Simulation summary

Task: estimate the r2SCAN result for orthorhombic LaCo5Ge3 (space group Cmcm, no. 63).
Answer: bulk modulus 130 GPa

Q: What does r2SCAN give for orthorhombic PrMoN2 (space group Pnma, no. 62)?
A: The bulk modulus is 146 GPa.

Q: What does r2SCAN give for monoclinic Sc2Ti3Si4 (space group P2_1/c, no. 14)?
A: The bulk modulus is 129 GPa.

Task: estimate the r2SCAN+rVV10 result for orthorhombic Sn3GeO8 (space group Immm, no. 71).
Answer: bulk modulus 219 GPa